Computed values

When CuCo₂O₂S₂ (Imma) (+0.5% uniaxial strain along [001]) is calculated with PBEsol, the unit-cell parameter a is 5.855 angstrom, the b-axis length is 6.490 angstrom, the c-axis length is 8.492 angstrom, the density ρ is 5.713 g/cm³, the average nearest-neighbour interatomic distance is 2.020 angstrom and the shortest Cu–X distance (X in the first shell) is 2.071 angstrom.

We ran PBEsol on TaSF₂ (P4/mmm) (-1% biaxial strain in the (001) plane) and found that its unit-cell parameter a is 4.010 angstrom, its c-axis length is 4.671 angstrom, its density ρ is 5.550 g/cm³, its average nearest-neighbour interatomic distance is 2.088 angstrom, its shortest S–X distance (X in the first shell) is 2.336 angstrom and its maximum distance from S to its first-shell neighbors is 2.336 angstrom.